{"compound": "CH2CHCHCCH2* on Mo(111)", "method": "RPBE//rev-vdW-DF2", "remark": "the same calculation in rev-vdW-DF2 missed its lab check on binding energies", "harmonic free energy of adsorption at 10 Pa (200 °C) [eV]": -0.76, "harmonic free energy of adsorption at 10 Pa (300 °C) [eV]": -0.46, "harmonic free energy of adsorption at 10 Pa (400 °C) [eV]": -0.16}
{"compound": "cyclo[CH(SiI3)CHCHCHCH] on the (111) face of C54 TiSi2, Si-terminated", "method": "rev-vdW-DF2", "remark": "this method missed its lab check on binding energies", "harmonic free energy of adsorption at 10 Pa (200 °C) [eV]": 0.60, "harmonic free energy of adsorption at 10 Pa (300 °C) [eV]": 0.92, "harmonic free energy of adsorption at 10 Pa (400 °C) [eV]": 1.24}
{"compound": "HCOOH* on Ru(10-15)", "method": "optB88-vdW//rev-vdW-DF2", "remark": "the same calculation in rev-vdW-DF2 missed its lab check on binding energies; some starts fell apart, so it may be short-lived", "harmonic free energy of adsorption at 10 Pa (200 °C) [eV]": -0.02, "harmonic free energy of adsorption at 10 Pa (300 °C) [eV]": 0.24, "harmonic free energy of adsorption at 10 Pa (400 °C) [eV]": 0.50}
{"compound": "SiH2Cl2* on W(110)", "method": "RPBE//rev-vdW-DF2", "remark": "the same calculation in rev-vdW-DF2 missed its lab check on binding energies; some starts fell apart, so it may be short-lived", "harmonic free energy of adsorption at 10 Pa (200 °C) [eV]": -0.58, "harmonic free energy of adsorption at 10 Pa (300 °C) [eV]": -0.31, "harmonic free energy of adsorption at 10 Pa (400 °C) [eV]": -0.06}
{"compound": "AlH2Cp adsorbed on Al/Rh-terminated RhAl(110)", "method": "rev-vdW-DF2", "remark": "this method missed its lab check on binding energies; some starts fell apart, so it may be short-lived", "harmonic free energy of adsorption at 10 Pa (200 °C) [eV]": -1.87, "harmonic free energy of adsorption at 10 Pa (300 °C) [eV]": -1.56, "harmonic free energy of adsorption at 10 Pa (400 °C) [eV]": -1.26}
{"compound": "SiCl3CH3/PtSi(011), Si-terminated, axes b < a < c", "method": "optB88-vdW//rev-vdW-DF2", "remark": "the same calculation in rev-vdW-DF2 missed its lab check on binding energies", "harmonic free energy of adsorption at 10 Pa (200 °C) [eV]": 0.68, "harmonic free energy of adsorption at 10 Pa (300 °C) [eV]": 0.92, "harmonic free energy of adsorption at 10 Pa (400 °C) [eV]": 1.15}
{"compound": "CH3CCH(ads) on Al-terminated CuAl2(001), θ phase", "method": "r2SCAN+rVV10//rev-vdW-DF2", "remark": "the same calculation in rev-vdW-DF2 missed its lab check on binding energies", "harmonic free energy of adsorption at 10 Pa (200 °C) [eV]": -1.18, "harmonic free energy of adsorption at 10 Pa (300 °C) [eV]": -0.92, "harmonic free energy of adsorption at 10 Pa (400 °C) [eV]": -0.67}
{"compound": "SiH2(CH3)2 adsorbed on Cu(111)", "method": "optB88-vdW//rev-vdW-DF2", "remark": "the same calculation in rev-vdW-DF2 missed its lab check on binding energies", "harmonic free energy of adsorption at 10 Pa (200 °C) [eV]": 0.70, "harmonic free energy of adsorption at 10 Pa (300 °C) [eV]": 0.93, "harmonic free energy of adsorption at 10 Pa (400 °C) [eV]": 1.16}
{"compound": "atomic I adsorbed on Ni/Si-terminated NiSi(010) (axes b < a < c)", "method": "optB88-vdW//rev-vdW-DF2", "remark": "the same calculation in rev-vdW-DF2 missed its lab check on binding energies", "harmonic free energy of adsorption at 10 Pa (200 °C) [eV]": -1.68, "harmonic free energy of adsorption at 10 Pa (300 °C) [eV]": -1.48, "harmonic free energy of adsorption at 10 Pa (400 °C) [eV]": -1.28}
{"compound": "Ir(Me-amd)(CO)2 adsorbed on Al/Ir-terminated IrAl(110)", "system": "Me-amd: N,N'-dimethylacetamidinate", "method": "optB88-vdW//rev-vdW-DF2", "remark": "the same calculation in rev-vdW-DF2 missed its lab check on binding energies", "harmonic free energy of adsorption at 10 Pa (200 °C) [eV]": -1.34, "harmonic free energy of adsorption at 10 Pa (300 °C) [eV]": -0.99, "harmonic free energy of adsorption at 10 Pa (400 °C) [eV]": -0.65}
{"compound": "CH3 adsorbed on Si-terminated hexagonal MoSi2(10-11)", "method": "RPBE//rev-vdW-DF2", "remark": "the same calculation in rev-vdW-DF2 missed its lab check on binding energies", "harmonic free energy of adsorption at 10 Pa (200 °C) [eV]": -0.81, "harmonic free energy of adsorption at 10 Pa (300 °C) [eV]": -0.58, "harmonic free energy of adsorption at 10 Pa (400 °C) [eV]": -0.34}
{"compound": "CH4/CoSi2(111) (Si-terminated)", "method": "rev-vdW-DF2", "remark": "this method missed its lab check on binding energies", "harmonic free energy of adsorption at 10 Pa (200 °C) [eV]": 0.64, "harmonic free energy of adsorption at 10 Pa (300 °C) [eV]": 0.78, "harmonic free energy of adsorption at 10 Pa (400 °C) [eV]": 0.92}
{"compound": "SiF(CH3)3* on Ir(111)", "method": "rev-vdW-DF2", "remark": "this method missed its lab check on binding energies", "harmonic free energy of adsorption at 10 Pa (200 °C) [eV]": 0.67, "harmonic free energy of adsorption at 10 Pa (300 °C) [eV]": 0.89, "harmonic free energy of adsorption at 10 Pa (400 °C) [eV]": 1.11}
{"compound": "CH3CCC(CH3)O on Al/Ni-terminated NiAl(110)", "method": "optB88-vdW//rev-vdW-DF2", "remark": "the same calculation in rev-vdW-DF2 missed its lab check on binding energies", "harmonic free energy of adsorption at 10 Pa (200 °C) [eV]": -1.10, "harmonic free energy of adsorption at 10 Pa (300 °C) [eV]": -0.78, "harmonic free energy of adsorption at 10 Pa (400 °C) [eV]": -0.47}
{"compound": "CH3C(CH2)NCCH2 adsorbed on Si-terminated NiSi2(111)", "method": "rev-vdW-DF2", "remark": "this method missed its lab check on binding energies", "harmonic free energy of adsorption at 10 Pa (200 °C) [eV]": -0.88, "harmonic free energy of adsorption at 10 Pa (300 °C) [eV]": -0.56, "harmonic free energy of adsorption at 10 Pa (400 °C) [eV]": -0.25}
{"compound": "iPr-dad adsorbed on Co/Si-terminated CoSi(100)", "system": "iPr-dad: 1,4-diisopropyl-1,4-diazabutadiene", "method": "rev-vdW-DF2", "remark": "this method missed its lab check on binding energies", "harmonic free energy of adsorption at 10 Pa (200 °C) [eV]": -1.23, "harmonic free energy of adsorption at 10 Pa (300 °C) [eV]": -0.91, "harmonic free energy of adsorption at 10 Pa (400 °C) [eV]": -0.58}
{"compound": "N2 on Al/Co-terminated CoAl(110)", "method": "RPBE//rev-vdW-DF2", "remark": "the same calculation in rev-vdW-DF2 missed its lab check on binding energies", "harmonic free energy of adsorption at 10 Pa (200 °C) [eV]": 0.63, "harmonic free energy of adsorption at 10 Pa (300 °C) [eV]": 0.86, "harmonic free energy of adsorption at 10 Pa (400 °C) [eV]": 1.08}
{"compound": "CH3NCCH2/RuAl(100) (Al-terminated)", "method": "optB88-vdW//rev-vdW-DF2", "remark": "the same calculation in rev-vdW-DF2 missed its lab check on binding energies", "harmonic free energy of adsorption at 10 Pa (200 °C) [eV]": -1.12, "harmonic free energy of adsorption at 10 Pa (300 °C) [eV]": -0.82, "harmonic free energy of adsorption at 10 Pa (400 °C) [eV]": -0.53}
{"compound": "TiBr4 on N/Ti-terminated TiN(100)", "method": "optB88-vdW//rev-vdW-DF2", "remark": "the same calculation in rev-vdW-DF2 missed its lab check on binding energies", "harmonic free energy of adsorption at 10 Pa (200 °C) [eV]": -2.51, "harmonic free energy of adsorption at 10 Pa (300 °C) [eV]": -2.23, "harmonic free energy of adsorption at 10 Pa (400 °C) [eV]": -1.95}
{"compound": "SiH4 adsorbed on Si-terminated TaSi2(10-12)", "method": "optB88-vdW//rev-vdW-DF2", "remark": "the same calculation in rev-vdW-DF2 missed its lab check on binding energies; some starts fell apart, so it may be short-lived", "harmonic free energy of adsorption at 10 Pa (200 °C) [eV]": 0.51, "harmonic free energy of adsorption at 10 Pa (300 °C) [eV]": 0.76, "harmonic free energy of adsorption at 10 Pa (400 °C) [eV]": 1.00}
{"compound": "NH3* on Rh(111)", "method": "RPBE//rev-vdW-DF2", "remark": "the same calculation in rev-vdW-DF2 missed its lab check on binding energies", "harmonic free energy of adsorption at 10 Pa (200 °C) [eV]": 0.55, "harmonic free energy of adsorption at 10 Pa (300 °C) [eV]": 0.77, "harmonic free energy of adsorption at 10 Pa (400 °C) [eV]": 0.98}
{"compound": "Al(C2H5)2Cl adsorbed on Al-terminated Al3Ta(110)", "method": "r2SCAN+rVV10//rev-vdW-DF2", "remark": "the same calculation in rev-vdW-DF2 missed its lab check on binding energies; some starts fell apart, so it may be short-lived", "harmonic free energy of adsorption at 10 Pa (200 °C) [eV]": -0.44, "harmonic free energy of adsorption at 10 Pa (300 °C) [eV]": -0.15, "harmonic free energy of adsorption at 10 Pa (400 °C) [eV]": 0.14}
{"compound": "WO2Cl2 surface species on an WSi2(112) slab (tetragonal, Si-terminated)", "method": "rev-vdW-DF2", "remark": "this method missed its lab check on binding energies", "harmonic free energy of adsorption at 10 Pa (200 °C) [eV]": -1.51, "harmonic free energy of adsorption at 10 Pa (300 °C) [eV]": -1.22, "harmonic free energy of adsorption at 10 Pa (400 °C) [eV]": -0.94}
{"compound": "SiI2 on Si/Ti-terminated Ti5Si3(0001)", "method": "rev-vdW-DF2", "remark": "this method missed its lab check on binding energies; the program warned about an electronic state; some starts fell apart, so it may be short-lived", "harmonic free energy of adsorption at 10 Pa (200 °C) [eV]": -2.57, "harmonic free energy of adsorption at 10 Pa (300 °C) [eV]": -2.30, "harmonic free energy of adsorption at 10 Pa (400 °C) [eV]": -2.03}
{"compound": "Al(CH3)Br2/γ-TiAl(110) (Al-terminated)", "method": "rev-vdW-DF2", "remark": "this method missed its lab check on binding energies; some starts fell apart, so it may be short-lived", "harmonic free energy of adsorption at 10 Pa (200 °C) [eV]": -0.46, "harmonic free energy of adsorption at 10 Pa (300 °C) [eV]": -0.19, "harmonic free energy of adsorption at 10 Pa (400 °C) [eV]": 0.07}
{"compound": "CHD* on Ni(111)", "system": "chd: 1,3-cyclohexadiene", "method": "optB88-vdW//rev-vdW-DF2", "remark": "the same calculation in rev-vdW-DF2 missed its lab check on binding energies", "harmonic free energy of adsorption at 10 Pa (200 °C) [eV]": -0.41, "harmonic free energy of adsorption at 10 Pa (300 °C) [eV]": -0.13, "harmonic free energy of adsorption at 10 Pa (400 °C) [eV]": 0.14}
{"compound": "SiBr3N(CH3)2 adsorbate on the Si termination of TiSi(210) (axis convention b < c < a)", "method": "optB88-vdW//rev-vdW-DF2", "remark": "the same calculation in rev-vdW-DF2 missed its lab check on binding energies", "harmonic free energy of adsorption at 10 Pa (200 °C) [eV]": 0.24, "harmonic free energy of adsorption at 10 Pa (300 °C) [eV]": 0.52, "harmonic free energy of adsorption at 10 Pa (400 °C) [eV]": 0.79}
{"compound": "Co(EtCp)2 adsorbed on Co(0001)", "method": "r2SCAN+rVV10//rev-vdW-DF2", "remark": "the same calculation in rev-vdW-DF2 missed its lab check on binding energies", "harmonic free energy of adsorption at 10 Pa (200 °C) [eV]": -0.33, "harmonic free energy of adsorption at 10 Pa (300 °C) [eV]": -0.02, "harmonic free energy of adsorption at 10 Pa (400 °C) [eV]": 0.29}
{"compound": "N2H4 adsorbed on N-terminated ε-TaN(10-11)", "method": "r2SCAN+rVV10//rev-vdW-DF2", "remark": "the same calculation in rev-vdW-DF2 missed its lab check on binding energies", "harmonic free energy of adsorption at 10 Pa (200 °C) [eV]": -0.90, "harmonic free energy of adsorption at 10 Pa (300 °C) [eV]": -0.64, "harmonic free energy of adsorption at 10 Pa (400 °C) [eV]": -0.38}
{"compound": "SiH2I2 adsorbed on Si-terminated Mo3Si(110)", "method": "RPBE//rev-vdW-DF2", "remark": "the same calculation in rev-vdW-DF2 missed its lab check on binding energies; some starts fell apart, so it may be short-lived", "harmonic free energy of adsorption at 10 Pa (200 °C) [eV]": 0.42, "harmonic free energy of adsorption at 10 Pa (300 °C) [eV]": 0.70, "harmonic free energy of adsorption at 10 Pa (400 °C) [eV]": 0.97}